First-principles data

Q: What does DFT-r2SCAN give for an O atom (neighbours Zn at 2.03 Å (which has 4 O), In at 2.12 Å (5 O), Zn at 2.15 Å (5 O), In at 2.16 Å (6 O); 4.91 Å from the defect) at an O vacancy (charge +1; the missing O was bonded to 1 Ga and 2 Zn; nearest metals Ga at 1.8 Å, Zn at 1.9 Å, Zn at 2.2 Å, Zn at 3.2 Å and Zn at 3.5 Å) in low-density a-InGaZnO4 (ρ = 5.53 g/cm³) (remark: a learned potential made the glass; this form is never the stable one in HSE06)?
A: The local s spin magnetization inside the PAW sphere is 0.008 electrons and the l = 1 projected spin population in the atom's PAW augmentation sphere is 0.082 electrons.

Q: What does rev-vdW-DF2 give for the band of the O-H stretch of weakly hydrogen-bonded OH bonded to Si (the higher in wavenumber of 2 such; 4 modes per cell) at the reacting site after the step O-H* + MoOCl4 → O-MoOCl3* + HCl on (101)-oriented alpha-cristobalite SiO2 with 4.9 Q3 Si-OH surface sites per nm² (1.6 nm² cell) (remark: such values missed their lab check in r2SCAN+rVV10; the product may have lower forms)?
A: The intensity-weighted centroid of the harmonic frequencies is 3615 cm^-1.